DFT results

- BaPr2Lu2O7 in P21: r2SCAN, without spin-orbit coupling, over all directions CBM effective mass 3.39 m_0
- SrCdO2 in R-3m: HSE06 with spin-orbit coupling where it matters, over all directions CBM effective mass 0.30 m_0
- AlTaO4 in I41md: r2SCAN+rVV10 CBM effective mass 1.35 m_0
- Ti$_{3}$Bi$_{2}$Nd$_{2}$O$_{12}$ in Aea2: HSE06 with spin-orbit coupling where it matters, over all directions (remark: without spin-orbit coupling) CBM effective mass 0.82 m_0
- Zn$_{5}$Mg$_{7}$O$_{12}$ in P4/mmm: HSE06 with spin-orbit coupling where it matters, over all directions CBM effective mass 0.30 m_0
- GaVI2Br in Cmcm: r2SCAN+rVV10 CBM effective mass 0.86 m_0
- VTe$_{4}$ in P4/mcc: r2SCAN+rVV10 CBM effective mass 0.48 m_0
- CrVO4-type InPO4 in Cmcm, carriers: electrons: HSE06 with spin-orbit coupling where it matters, over all directions CBM effective mass 0.40 m_0
- IrGa$_{5}$Si$_{3}$O$_{15}$ in P2$_{1}$/m: HSE06 with spin-orbit coupling where it matters, over all directions CBM effective mass 0.40 m_0
- SnMgF$_{6}$ in R$\bar{3}$: r2SCAN+rVV10, without spin-orbit coupling, over all directions CBM effective mass 0.67 m_0
- Sr4Sm4Ga3AlO16 in Cm: r2SCAN, over all directions CBM effective mass 0.68 m_0
- SiBAsO6 in C2: r2SCAN+rVV10, without spin-orbit coupling, over all directions CBM effective mass 0.73 m_0
- Ni$_{2}$Mg$_{7}$CaO$_{10}$ in C2/m: r2SCAN+U+rVV10, without spin-orbit coupling, over all directions CBM effective mass 2.77 m_0
- Ga$_{2}$ZnO$_{4}$ spinel: r2SCAN+rVV10 CBM effective mass 0.27 m_0
- Be$_{4}$ZnS$_{5}$ in P2$_{1}$: r2SCAN, without spin-orbit coupling, over all directions CBM effective mass 0.56 m_0
- AlNi$_{4}$Mg$_{12}$Ca$_{2}$LiO$_{20}$ in P$\bar{1}$: r2SCAN+U+rVV10, without spin-orbit coupling, over all directions CBM effective mass 2.96 m_0